DFT results

formula, system, theory, remark, net Bader charge on the adsorbate [e], work function change on adsorption [eV], highest harmonic wavenumber of the adsorbate [cm-1]
CO2 adsorbed on Ir(211) precovered with 7.3 CO per nm², 1.09 nm² cell, rev-vdW-DF2, the layer rearranges into a lower form than its reference, -0.64, 0.07, 1434